Compound & Symmetry & System & Method & Remark & Result \\
\hline
ordered MgS₀.₂Se₀.₈ & Immm, orthorhombic & - & HSE06 & - & enthalpy of formation -1.43 eV atom⁻¹ \\
TiZr₂S₄Se₂ & P3m1, trigonal & - & PET-MAD-S 1.6+D3(BJ) (machine-learned potential) & - & volume 22.4 Å³ per atom \\
HfTa4W5 & P4/mmm & - & v2-sregTM & - & near-Fermi-level density of states (DOS, window half-width ≈ 0.2 eV) 0.915 states/eV per atom \\
C4HN5 & P21/c & +2.4% biaxial strain in the (010) plane & rVV10 & doubtful & harmonic mean of the directional hole effective masses 6.667 mₑ \\
Ni₅Pt₇ & Pmm2, orthorhombic & +2% equibiaxial strain in (010), other strain components zero & HSE06 & - & net magnetization 0.62 Bohr magnetons per atom \\
CuInO & R3̄m, rhombohedral & - & vdW-DF-cx & doubtful: it includes the strain energy of another functional's geometry & enthalpy of formation -0.37 eV atom⁻¹ \\
Ca₂N₂Br & C2/c, monoclinic & +1% equibiaxial strain in (010), other strain components zero & r²SCAN & - & strain energy 1.208 meV/atom; average in-plane stress (tensile positive) 1.277 GPa \\
Ti3Si & Fm-3m & - & HSEsol & - & bulk modulus K 149 GPa \\